Computed values

Within PET-OMat-S (machine-learned potential), PNbSe4 in Cmmm is found to have a formation enthalpy of -0.17 eV per atom.
Within PBE+U, Na4Li2Co3O6 in C2/c is found to have a formation enthalpy of -1.53 eV per atom.